Calculated properties

Within HSE06, CB electrons in Li3NdSb2 in P-3m1 is found to have a thermopower at 300 K for a doping level of 1e+18 cm⁻³ of -71 uV/K, a thermopower at 300 K for a doping level of 1e+19 cm⁻³ of -225 uV/K, a thermopower at 300 K for a doping level of 1e+20 cm⁻³ of -101 uV/K and a thermopower at 300 K for a doping level of 1e+21 cm⁻³ of -35 uV/K.
Within r2SCAN + SOC, holes in TeOF2 in P21 is found to have a thermopower at 300 K for a doping level of 1e+18 cm⁻³ of 642 uV/K, a thermopower at 300 K for a doping level of 1e+19 cm⁻³ of 444 uV/K, a thermopower at 300 K for a doping level of 1e+20 cm⁻³ of 249 uV/K and a thermopower at 300 K for a doping level of 1e+21 cm⁻³ of 87 uV/K.
Holes in NaZn(CO3)(OH) in Pc was studied in HSE06 + SOC, where its thermopower at 300 K for a doping level of 1e+18 cm⁻³ equals 709 uV/K, its thermopower at 300 K for a doping level of 1e+19 cm⁻³ equals 511 uV/K, its thermopower at 300 K for a doping level of 1e+20 cm⁻³ equals 316 uV/K and its thermopower at 300 K for a doping level of 1e+21 cm⁻³ equals 146 uV/K.
Within HSE06 + SOC, CB electrons in RbTl(SO4)2 in R32 is found to have a thermopower at 300 K for a doping level of 1e+18 cm⁻³ of -543 uV/K, a thermopower at 300 K for a doping level of 1e+19 cm⁻³ of -347 uV/K, a thermopower at 300 K for a doping level of 1e+20 cm⁻³ of -164 uV/K and a thermopower at 300 K for a doping level of 1e+21 cm⁻³ of -33 uV/K.
CB electrons in As5Te7I in Cm was studied in HSE06 + SOC, where its thermopower at 300 K for a doping level of 1e+18 cm⁻³ equals -465 uV/K, its thermopower at 300 K for a doping level of 1e+19 cm⁻³ equals -274 uV/K, its thermopower at 300 K for a doping level of 1e+20 cm⁻³ equals -111 uV/K and its thermopower at 300 K for a doping level of 1e+21 cm⁻³ equals -23 uV/K.
Holes in ZnInGaTe2Se2 in C2 was studied in r2SCAN + SOC, where its thermopower at 300 K for a doping level of 1e+18 cm⁻³ equals 388 uV/K, its thermopower at 300 K for a doping level of 1e+19 cm⁻³ equals 207 uV/K, its thermopower at 300 K for a doping level of 1e+20 cm⁻³ equals 85 uV/K and its thermopower at 300 K for a doping level of 1e+21 cm⁻³ equals 52 uV/K.
Within HSE06 + SOC, holes in K2NiF4-type Ba2ZrO4 is found to have a thermopower at 300 K for a doping level of 1e+18 cm⁻³ of 699 uV/K, a thermopower at 300 K for a doping level of 1e+19 cm⁻³ of 501 uV/K, a thermopower at 300 K for a doping level of 1e+20 cm⁻³ of 306 uV/K and a thermopower at 300 K for a doping level of 1e+21 cm⁻³ of 133 uV/K.
Within r2SCAN + SOC, holes in YP7 in P21/c (remark: The undoped crystal's own electrons and holes change the coefficient by 10 μV/K or more up to 10¹⁸ per cm³ at 600 K and up to 10¹⁹ at 900 K, and the second set's often at heavier doping and lower temperature too. Those values, of which some even have their sign reversed, hang on the gap, and on giving electrons and holes the same relaxation time. r2SCAN usually makes a gap too narrow. HSE06 gives these bands a gap of 1.14 eV) is found to have a thermopower at 300 K for a doping level of 1e+18 cm⁻³ of 582 uV/K, a thermopower at 300 K for a doping level of 1e+19 cm⁻³ of 385 uV/K, a thermopower at 300 K for a doping level of 1e+20 cm⁻³ of 195 uV/K and a thermopower at 300 K for a doping level of 1e+21 cm⁻³ of 49 uV/K.